Computed values

At the r2SCAN+rVV10 level, CO precursor or reactant on an unpassivated monoclinic ZrO₂(1̄11) surface (coverage 0.75 × 10¹⁴ cm⁻², molecular state) shows a d_min(C_ads-Zr_surf) of 2.56 Å and a largest Δd(C-O) on adsorption of -0.004 Å.